{"formula": "pristine monoclinic HfO₂(1̄11)", "case": "B atom (bonded to 3 F, and to O of the surface) of intact adsorbed BF3, adsorbed at an areal density of 0.76/nm²", "xc": "r2SCAN+rVV10", "minimum B–F bond length [Å]": 1.34, "longest B–F bond length [Å]": 1.51, "B–O bond length to the surface [Å]": 1.41, "Δz above the uppermost heavy atom of the adsorbate-free surface [Å]": 1.1}